First-principles data

| Formula | Space group | System | Method | Remark | Result |
|---|---|---|---|---|---|
| C₁₄H₁₂O₃N₄ | P2₁ | - | r2SCAN+D4 | - | elastic shear modulus 8 GPa; E-modulus 21 GPa |
| Na3LaO3 | P-31m | (10-11) surface | r²SCAN | perhaps lowered by a distortion | γ_surf 0.26 J m⁻² |
| potassium tetrathiomolybdate | Pnma | - | r2SCAN+rVV10 | - | enthalpy of formation -1.11 eV/atom |
| Ta₂Sr₃O₈ | C2/m | spin-restricted | HSE06 | - | enthalpy of formation -3.04 eV/atom |
| CoSc₂ | I4/mcm | spin-restricted | r²SCAN | - | density ρ 4.46 g/cc; N(E_F) 1.107 per eV per atom |
| Zr2Ni2Sn | P4/mbm | - | r²SCAN | - | density ρ 8.14 g/cc; energy relative to the most stable decomposition products 46 meV/atom; E_coh 5.38 eV/atom; N(E_F) 0.46 per eV per atom |
| Mn₃NaS₆ | P-3m1 | (0001) slab | r2SCAN+rVV10 | - | γ_surf 0.19 J m⁻² |
| tristrontium silicate | I4/mcm | (1 1 1) slab | r²SCAN | - | γ_surf 1.12 J m⁻² |
| Cu₃K₂Ge₅O₁₄ | P-1 | - | PBEsol+DMFT at 600 K | - | minimum of the magnetic-ion character at the VBM and at the CBM (DMFT, 0 if gapless or if the gap is set by a wide band) 53 % |
| Bi₂OSe₂ | P4/nmm | - | r2SCAN+rVV10 | - | density ρ 8.22 g/cc; energy relative to the most stable decomposition products 31 meV/atom; E_coh 3.39 eV/atom |
| monoclinic TaBiBa₂O₆ | - | (1 1 0) slab | r²SCAN | perhaps lowered by a distortion | γ_surf 0.65 J m⁻² |
| Ge4Se3S | P-1 | - | r2SCAN+rVV10 | - | atomic volume 23.0 Å3/atom |